Simulation summary

formula	symmetry	system	functional	ionization potential (IP) [eV]
HfO2	P42/nmc	(100) surface, 3.6 Å film	PW91	6.17